Relaxed structures from a DFT study of atomic Si adsorbed on Ni/Si-terminated NiSi(111) precovered with 2.6 Si per nm²

They can include metastable forms and reference structures, such as a clean host or a free molecule. Learned potentials proposed many of the starting structures, and made any amorphous part.

A slab (Ni42Si52), relaxed in rev-vdW-DF2 with the first 51 atoms held:
94
Lattice="12.2077 0 0 -3.6401 9.4845 0 0 0 22.5" pbc="T T F"
Si 10.925 0.632 6
Si 5.643 3.794 6
Si 0.36 6.955 6
Ni 10.224 2.833 6.214
Ni 4.942 5.995 6.214
Ni -0.341 9.156 6.214
Si 5.426 0.475 6.349
Si 0.144 3.637 6.349
Si 7.069 6.798 6.349
Si 1.746 1.488 6.425
Si 8.671 4.65 6.425
Si 3.389 7.811 6.425
Ni 3.874 2.291 6.56
Ni -1.409 5.453 6.56
Ni 5.516 8.614 6.56
Si 8.455 1.331 6.774
Si 3.172 4.492 6.774
Si -2.11 7.654 6.774
Ni 6.365 2.25 7.511
Ni 1.083 5.412 7.511
Ni 8.008 8.573 7.511
Ni -0.119 1.743 7.78
Ni 6.806 4.905 7.78
Ni 1.523 8.066 7.78
Si 9.998 2.662 8.517
Si 4.716 5.824 8.517
Si -0.567 8.985 8.517
Ni 2.372 1.702 8.731
Ni 9.297 4.863 8.731
Ni 4.015 8.025 8.731
Si 6.102 0.357 8.942
Si 4.499 2.505 8.866
Si 0.82 3.518 8.942
Si -0.783 5.667 8.866
Si 7.745 6.68 8.942
Si 6.142 8.828 8.866
Ni 8.229 1.16 9.077
Ni 2.947 4.321 9.077
Ni -2.336 7.483 9.077
Si 0.603 0.2 9.291
Si 7.528 3.361 9.291
Si 2.246 6.522 9.291
Ni 10.721 1.119 10.028
Ni 5.438 4.28 10.028
Ni 0.156 7.441 10.028
Ni 4.236 0.612 10.297
Ni -1.046 3.773 10.297
Ni 5.879 6.934 10.297
Si 2.147 1.531 11.033
Si 9.072 4.692 11.033
Si 3.789 7.854 11.033
Ni 6.727 0.561 11.247
Ni 1.447 3.728 11.176
Ni 8.375 6.899 11.229
Si 8.861 1.361 11.43
Si 3.571 4.501 11.415
Si -1.694 7.653 11.442
Si 5.168 2.379 11.454
Si -0.106 5.529 11.519
Si 6.814 8.706 11.461
Ni 0.386 0.024 11.604
Ni 7.301 3.183 11.6
Ni 2.014 6.341 11.588
Si -0.361 2.209 11.788
Si 6.637 5.398 11.798
Si 1.324 8.556 11.818
Ni 9.775 3.159 12.543
Ni 4.503 6.274 12.53
Ni -0.78 9.457 12.522
Ni 3.284 2.592 12.818
Ni 4.941 8.912 12.833
Ni -1.962 5.74 12.891
Si 1.159 3.507 13.398
Si 6.52 0.405 13.594
Si 8.157 6.712 13.572
Ni 5.688 2.529 13.726
Ni 7.351 8.853 13.735
Ni 0.5 5.642 13.911
Si 2.618 6.497 13.86
Si 9.58 1.247 14.031
Ni -0.424 1.874 14.04
Si 7.856 2.991 13.985
Ni 6.433 5.053 14.011
Ni 1.118 8.288 14.05
Si -2.69 9.344 13.992
Si 4.261 4.384 14.074
Si -1.011 7.568 14.063
Si 4.079 0.988 14.347
Si 5.761 7.259 14.334
Si -1.178 4.054 14.416
Si 1.936 1.923 15.001
Si 8.851 4.923 14.982
Si 3.662 8.243 15.135
Si 2.166 4.548 15.444

A slab (Ni42Si52), relaxed in rev-vdW-DF2 with the first 51 atoms held:
94
Lattice="12.2077 0 0 -3.6401 9.4845 0 0 0 22.5" pbc="T T F"
Si 10.925 0.632 6
Si 5.643 3.794 6
Si 0.36 6.955 6
Ni 10.224 2.833 6.214
Ni 4.942 5.995 6.214
Ni -0.341 9.156 6.214
Si 5.426 0.475 6.349
Si 0.144 3.637 6.349
Si 7.069 6.798 6.349
Si 1.746 1.488 6.425
Si 8.671 4.65 6.425
Si 3.389 7.811 6.425
Ni 3.874 2.291 6.56
Ni -1.409 5.453 6.56
Ni 5.516 8.614 6.56
Si 8.455 1.331 6.774
Si 3.172 4.492 6.774
Si -2.11 7.654 6.774
Ni 6.365 2.25 7.511
Ni 1.083 5.412 7.511
Ni 8.008 8.573 7.511
Ni -0.119 1.743 7.78
Ni 6.806 4.905 7.78
Ni 1.523 8.066 7.78
Si 9.998 2.662 8.517
Si 4.716 5.824 8.517
Si -0.567 8.985 8.517
Ni 2.372 1.702 8.731
Ni 9.297 4.863 8.731
Ni 4.015 8.025 8.731
Si 6.102 0.357 8.942
Si 4.499 2.505 8.866
Si 0.82 3.518 8.942
Si -0.783 5.667 8.866
Si 7.745 6.68 8.942
Si 6.142 8.828 8.866
Ni 8.229 1.16 9.077
Ni 2.947 4.321 9.077
Ni -2.336 7.483 9.077
Si 0.603 0.2 9.291
Si 7.528 3.361 9.291
Si 2.246 6.522 9.291
Ni 10.721 1.119 10.028
Ni 5.438 4.28 10.028
Ni 0.156 7.441 10.028
Ni 4.236 0.612 10.297
Ni -1.046 3.773 10.297
Ni 5.879 6.934 10.297
Si 2.147 1.531 11.033
Si 9.072 4.692 11.033
Si 3.789 7.854 11.033
Ni 6.74 0.576 11.223
Ni 1.458 3.724 11.221
Ni 8.379 6.891 11.176
Si 8.869 1.361 11.428
Si 5.188 2.388 11.45
Si 3.588 4.519 11.431
Si -1.701 7.656 11.435
Si 6.813 8.703 11.449
Si -0.107 5.533 11.485
Ni 0.379 0.014 11.599
Ni 7.312 3.2 11.627
Ni 2.018 6.34 11.607
Si -0.305 2.228 11.781
Si 6.6 5.4 11.794
Si 1.339 8.558 11.789
Ni 9.798 3.149 12.536
Ni 4.486 6.32 12.556
Ni -0.793 9.456 12.555
Ni 3.325 2.561 12.816
Ni 4.944 8.904 12.819
Ni -1.963 5.729 12.886
Si 8.135 6.727 13.447
Si 6.527 0.349 13.548
Si 1.282 3.516 13.545
Ni 5.723 2.49 13.739
Ni 7.333 8.823 13.738
Ni 0.415 5.642 13.805
Si 9.58 1.212 14.04
Ni -0.431 1.783 13.989
Si 7.893 2.947 14.025
Si 4.308 4.369 14.034
Ni 6.481 5.023 14.015
Si 2.588 6.103 14
Ni 1.184 8.155 13.984
Si -2.706 9.286 13.972
Si -1 7.543 14.118
Si 4.178 0.878 14.337
Si -1.058 3.933 14.324
Si 5.797 7.22 14.357
Si 8.853 4.967 14.837
Si 2.008 1.719 14.93
Si 3.621 8.04 14.926
Si -1.288 5.746 15.892

A slab (Ni42Si52), relaxed in rev-vdW-DF2 with the first 51 atoms held:
94
Lattice="12.2077 0 0 -3.6401 9.4845 0 0 0 22.5" pbc="T T F"
Si 10.925 0.632 6
Si 5.643 3.794 6
Si 0.36 6.955 6
Ni 10.224 2.833 6.214
Ni 4.942 5.995 6.214
Ni -0.341 9.156 6.214
Si 5.426 0.475 6.349
Si 0.144 3.637 6.349
Si 7.069 6.798 6.349
Si 1.746 1.488 6.425
Si 8.671 4.65 6.425
Si 3.389 7.811 6.425
Ni 3.874 2.291 6.56
Ni -1.409 5.453 6.56
Ni 5.516 8.614 6.56
Si 8.455 1.331 6.774
Si 3.172 4.492 6.774
Si -2.11 7.654 6.774
Ni 6.365 2.25 7.511
Ni 1.083 5.412 7.511
Ni 8.008 8.573 7.511
Ni -0.119 1.743 7.78
Ni 6.806 4.905 7.78
Ni 1.523 8.066 7.78
Si 9.998 2.662 8.517
Si 4.716 5.824 8.517
Si -0.567 8.985 8.517
Ni 2.372 1.702 8.731
Ni 9.297 4.863 8.731
Ni 4.015 8.025 8.731
Si 6.102 0.357 8.942
Si 4.499 2.505 8.866
Si 0.82 3.518 8.942
Si -0.783 5.667 8.866
Si 7.745 6.68 8.942
Si 6.142 8.828 8.866
Ni 8.229 1.16 9.077
Ni 2.947 4.321 9.077
Ni -2.336 7.483 9.077
Si 0.603 0.2 9.291
Si 7.528 3.361 9.291
Si 2.246 6.522 9.291
Ni 10.721 1.119 10.028
Ni 5.438 4.28 10.028
Ni 0.156 7.441 10.028
Ni 4.236 0.612 10.297
Ni -1.046 3.773 10.297
Ni 5.879 6.934 10.297
Si 2.147 1.531 11.033
Si 9.072 4.692 11.033
Si 3.789 7.854 11.033
Ni 6.738 0.567 11.236
Ni 1.434 3.729 11.239
Ni 8.383 6.898 11.164
Si 8.872 1.344 11.425
Si 3.567 4.498 11.405
Si -1.691 7.686 11.435
Si 5.18 2.379 11.452
Si -0.124 5.549 11.473
Si 6.814 8.693 11.513
Ni 0.376 0.012 11.618
Ni 7.317 3.174 11.59
Ni 2.02 6.349 11.61
Si -0.314 2.228 11.819
Si 6.606 5.379 11.799
Si 1.334 8.56 11.801
Ni 2.868 0.007 12.548
Ni 9.798 3.134 12.52
Ni 4.519 6.271 12.479
Ni 3.296 2.595 12.814
Ni -1.998 5.75 12.859
Ni 4.94 8.919 12.868
Si 8.129 6.692 13.381
Si 6.537 0.403 13.582
Si 1.241 3.558 13.579
Ni 5.714 2.539 13.724
Ni 0.419 5.682 13.74
Ni 7.335 8.782 13.896
Si 9.548 1.257 14.031
Ni -0.485 1.887 14.042
Si 7.873 3.084 13.981
Si 4.268 4.405 14.014
Si 2.595 6.204 13.982
Si -1.016 7.564 14.044
Ni 1.169 8.204 14.015
Si -2.697 9.341 14.006
Ni 6.438 5.094 14.051
Si 4.165 0.939 14.335
Si -1.177 4.104 14.354
Si 5.526 7.238 14.391
Si 2 1.77 14.957
Si 8.831 5.082 14.989
Si 3.432 8.181 15.164
Si 7.514 7.125 15.758

A slab (Ni42Si52), relaxed in rev-vdW-DF2 with the first 51 atoms held:
94
Lattice="12.2077 0 0 -3.6401 9.4845 0 0 0 22.5" pbc="T T F"
Si 10.925 0.632 6
Si 5.643 3.794 6
Si 0.36 6.955 6
Ni 10.224 2.833 6.214
Ni 4.942 5.995 6.214
Ni -0.341 9.156 6.214
Si 5.426 0.475 6.349
Si 0.144 3.637 6.349
Si 7.069 6.798 6.349
Si 1.746 1.488 6.425
Si 8.671 4.65 6.425
Si 3.389 7.811 6.425
Ni 3.874 2.291 6.56
Ni -1.409 5.453 6.56
Ni 5.516 8.614 6.56
Si 8.455 1.331 6.774
Si 3.172 4.492 6.774
Si -2.11 7.654 6.774
Ni 6.365 2.25 7.511
Ni 1.083 5.412 7.511
Ni 8.008 8.573 7.511
Ni -0.119 1.743 7.78
Ni 6.806 4.905 7.78
Ni 1.523 8.066 7.78
Si 9.998 2.662 8.517
Si 4.716 5.824 8.517
Si -0.567 8.985 8.517
Ni 2.372 1.702 8.731
Ni 9.297 4.863 8.731
Ni 4.015 8.025 8.731
Si 6.102 0.357 8.942
Si 4.499 2.505 8.866
Si 0.82 3.518 8.942
Si -0.783 5.667 8.866
Si 7.745 6.68 8.942
Si 6.142 8.828 8.866
Ni 8.229 1.16 9.077
Ni 2.947 4.321 9.077
Ni -2.336 7.483 9.077
Si 0.603 0.2 9.291
Si 7.528 3.361 9.291
Si 2.246 6.522 9.291
Ni 10.721 1.119 10.028
Ni 5.438 4.28 10.028
Ni 0.156 7.441 10.028
Ni 4.236 0.612 10.297
Ni -1.046 3.773 10.297
Ni 5.879 6.934 10.297
Si 2.147 1.531 11.033
Si 9.072 4.692 11.033
Si 3.789 7.854 11.033
Ni 6.742 0.561 11.242
Ni 1.448 3.727 11.218
Ni 8.374 6.891 11.232
Si 8.872 1.375 11.431
Si 5.184 2.372 11.443
Si 3.586 4.498 11.399
Si -1.702 7.671 11.407
Si -0.1 5.549 11.474
Si 6.825 8.706 11.453
Ni 0.384 0.022 11.614
Ni 7.309 3.18 11.606
Ni 2.03 6.334 11.609
Si -0.316 2.24 11.806
Si 6.621 5.39 11.803
Si 1.325 8.544 11.799
Ni 4.527 6.293 12.495
Ni -0.795 9.461 12.538
Ni 9.782 3.175 12.574
Ni 3.303 2.574 12.797
Ni -1.969 5.744 12.842
Ni 4.946 8.895 12.804
Si 1.252 3.534 13.549
Si 6.524 0.349 13.587
Si 8.141 6.694 13.566
Ni 5.707 2.484 13.721
Ni 7.317 8.818 13.747
Ni 0.471 5.697 13.801
Si 2.682 6.083 13.93
Si 9.56 1.208 14.021
Ni -0.479 1.872 14.017
Si 7.858 2.949 13.995
Si 4.32 4.342 14
Ni 6.47 5.018 14.016
Si -1.063 7.567 14
Ni 1.056 8.287 14.035
Si -2.729 9.347 14.007
Si 4.113 0.963 14.349
Si 5.717 7.222 14.344
Si -1.097 4.084 14.382
Si 8.916 4.875 14.902
Si 1.956 1.786 14.993
Si 3.528 8.104 15.156
Si 1.466 6.926 15.88

A slab (Ni42Si52), relaxed in rev-vdW-DF2 with the first 51 atoms held:
94
Lattice="12.2077 0 0 -3.6401 9.4845 0 0 0 22.5" pbc="T T F"
Si 10.925 0.632 6
Si 5.643 3.794 6
Si 0.36 6.955 6
Ni 10.224 2.833 6.214
Ni 4.942 5.995 6.214
Ni -0.341 9.156 6.214
Si 5.426 0.475 6.349
Si 0.144 3.637 6.349
Si 7.069 6.798 6.349
Si 1.746 1.488 6.425
Si 8.671 4.65 6.425
Si 3.389 7.811 6.425
Ni 3.874 2.291 6.56
Ni -1.409 5.453 6.56
Ni 5.516 8.614 6.56
Si 8.455 1.331 6.774
Si 3.172 4.492 6.774
Si -2.11 7.654 6.774
Ni 6.365 2.25 7.511
Ni 1.083 5.412 7.511
Ni 8.008 8.573 7.511
Ni -0.119 1.743 7.78
Ni 6.806 4.905 7.78
Ni 1.523 8.066 7.78
Si 9.998 2.662 8.517
Si 4.716 5.824 8.517
Si -0.567 8.985 8.517
Ni 2.372 1.702 8.731
Ni 9.297 4.863 8.731
Ni 4.015 8.025 8.731
Si 6.102 0.357 8.942
Si 4.499 2.505 8.866
Si 0.82 3.518 8.942
Si -0.783 5.667 8.866
Si 7.745 6.68 8.942
Si 6.142 8.828 8.866
Ni 8.229 1.16 9.077
Ni 2.947 4.321 9.077
Ni -2.336 7.483 9.077
Si 0.603 0.2 9.291
Si 7.528 3.361 9.291
Si 2.246 6.522 9.291
Ni 10.721 1.119 10.028
Ni 5.438 4.28 10.028
Ni 0.156 7.441 10.028
Ni 4.236 0.612 10.297
Ni -1.046 3.773 10.297
Ni 5.879 6.934 10.297
Si 2.147 1.531 11.033
Si 9.072 4.692 11.033
Si 3.789 7.854 11.033
Ni 6.746 0.568 11.222
Ni 1.454 3.724 11.233
Ni 8.371 6.892 11.22
Si 8.874 1.376 11.432
Si 5.186 2.376 11.446
Si 3.594 4.503 11.425
Si -0.109 5.551 11.425
Si -1.698 7.668 11.425
Si 6.817 8.708 11.448
Ni 0.376 0.018 11.588
Ni 7.308 3.188 11.612
Ni 2.034 6.324 11.593
Si -0.328 2.232 11.812
Si 6.615 5.396 11.801
Si 1.338 8.546 11.812
Ni 4.516 6.306 12.526
Ni 9.779 3.175 12.575
Ni -0.803 9.453 12.56
Ni 3.313 2.56 12.812
Ni -1.966 5.748 12.819
Ni 4.953 8.902 12.812
Si 6.531 0.352 13.552
Si 1.26 3.481 13.553
Si 8.174 6.704 13.55
Ni 5.702 2.486 13.73
Ni 0.477 5.624 13.704
Ni 7.341 8.827 13.733
Si 9.563 1.214 14.034
Ni -0.482 1.882 14.037
Si 7.856 2.954 14.007
Si 4.294 4.366 14.025
Ni 6.463 5.021 14.01
Si 2.621 6.135 13.98
Si -2.727 9.395 13.966
Si -1.086 7.564 14.066
Ni 1.165 8.209 14.056
Si 4.151 0.902 14.342
Si 5.776 7.23 14.338
Si -1.093 4.093 14.39
Si 8.925 4.886 14.892
Si 2.004 1.772 15.023
Si 3.589 8.065 15.001
Si 0.352 6.74 15.805

A slab (Ni42Si51), relaxed in rev-vdW-DF2 with the first 51 atoms held:
93
Lattice="12.2077 0 0 -3.6401 9.4845 0 0 0 22.5" pbc="T T F"
Si 10.925 0.632 6
Si 5.643 3.794 6
Si 0.36 6.955 6
Ni 10.224 2.833 6.214
Ni 4.942 5.995 6.214
Ni -0.341 9.156 6.214
Si 5.426 0.475 6.349
Si 0.144 3.637 6.349
Si 7.069 6.798 6.349
Si 1.746 1.488 6.425
Si 8.671 4.65 6.425
Si 3.389 7.811 6.425
Ni 3.874 2.291 6.56
Ni -1.409 5.453 6.56
Ni 5.516 8.614 6.56
Si 8.455 1.331 6.774
Si 3.172 4.492 6.774
Si -2.11 7.654 6.774
Ni 6.365 2.25 7.511
Ni 1.083 5.412 7.511
Ni 8.008 8.573 7.511
Ni -0.119 1.743 7.78
Ni 6.806 4.905 7.78
Ni 1.523 8.066 7.78
Si 9.998 2.662 8.517
Si 4.716 5.824 8.517
Si -0.567 8.985 8.517
Ni 2.372 1.702 8.731
Ni 9.297 4.863 8.731
Ni 4.015 8.025 8.731
Si 6.102 0.357 8.942
Si 4.499 2.505 8.866
Si 0.82 3.518 8.942
Si -0.783 5.667 8.866
Si 7.745 6.68 8.942
Si 6.142 8.828 8.866
Ni 8.229 1.16 9.077
Ni 2.947 4.321 9.077
Ni -2.336 7.483 9.077
Si 0.603 0.2 9.291
Si 7.528 3.361 9.291
Si 2.246 6.522 9.291
Ni 10.721 1.119 10.028
Ni 5.438 4.28 10.028
Ni 0.156 7.441 10.028
Ni 4.236 0.612 10.297
Ni -1.046 3.773 10.297
Ni 5.879 6.934 10.297
Si 2.147 1.531 11.033
Si 9.072 4.692 11.033
Si 3.789 7.854 11.033
Ni 6.742 0.564 11.228
Ni 1.46 3.725 11.227
Ni 8.385 6.887 11.226
Si 8.875 1.351 11.431
Si 5.191 2.381 11.434
Si 3.592 4.513 11.43
Si -0.092 5.543 11.434
Si -1.691 7.674 11.43
Si 6.834 8.704 11.434
Ni 0.388 0.018 11.609
Ni 7.313 3.179 11.608
Ni 2.03 6.341 11.609
Si -0.311 2.229 11.794
Si 6.614 5.391 11.793
Si 1.332 8.552 11.792
Ni 9.784 3.147 12.556
Ni 4.503 6.308 12.555
Ni -0.78 9.47 12.555
Ni 3.335 2.548 12.807
Ni -1.948 5.709 12.807
Ni 4.978 8.869 12.806
Si 6.56 0.322 13.548
Si 1.277 3.483 13.547
Si 8.201 6.645 13.545
Ni 5.729 2.45 13.718
Ni 0.447 5.612 13.72
Ni 7.371 8.773 13.719
Si 9.604 1.174 14.022
Ni -0.429 1.798 13.99
Si 7.886 2.903 13.996
Si 4.322 4.336 14.022
Ni 6.498 4.96 13.99
Si 2.604 6.066 13.996
Si -0.962 7.497 14.022
Ni 1.212 8.121 13.989
Si -2.679 9.227 13.996
Si 4.205 0.848 14.339
Si -1.077 4.008 14.339
Si 5.848 7.169 14.339
Si 2.034 1.667 14.884
Si 8.959 4.828 14.883
Si 3.677 7.99 14.887
